First-principles data

formula, symmetry, case, functional, computed E_gap [eV], measured
CuF, F-43m, -, AM05, 0.00, -
ScSnGeSbSe5, P3m1, -, r²SCAN0, 1.52, -
hexagonal CuSn₃, P6₃/mmc, with the lattice vectors of CuIn₃, PBE, 0.00, -
tetragonal La₃FeAl₂O₉, P4/mmm, uniaxial strain ε = -1.5% along [001], PBE, 0.00, -
α-Mg₃Sb₂, -, with the lattice vectors of Mg₃Bi₂, r²SCANh, 0.88, "unstrained Mg3Sb2 (α, P-3m1): band gap 0.82 eV (298 K)"
Ga3AlN4, Cm, "+3% biaxial strain in the (001) plane, other dimensions held", PBE0@PBE, 3.40, "Al0.25Ga0.75N (alloy, amorphous): optical gap 4.1 eV (film, from transmission cutoff near 300 nm, UV-visible transmission)"
trigonal In₄GeTe₇, P-3m1, -, LDA, 0.00, -
monoclinic SnGe₃Si₂As₈, Pm, -, PBEsol, 0.00, -